{"formula": "H2O(ads) → OH(ads) + H(ads) on MoSi2(112) (tetragonal, Si termination, O precoverage 7.3 nm⁻²)", "case": "lateral cell area: 1.24 nm²", "xc": "RPBE//rev-vdW-DF2", "remark": "the surface itself rearranges; the layer rearranges into a lower form than its reference; the layer has a lower arrangement that the search missed; the barrier may be too high, as the path starts above the reactants' lowest state; counts from the reactant's rearranged layer; the top may be too high, as its layer is in a higher form than the reactant's; may include a further rebuilding of the surface", "forward activation barrier from the adsorbed reactant [eV]": 0.86, "reverse E_a relative to isolated adsorbed products [eV]": 2.18}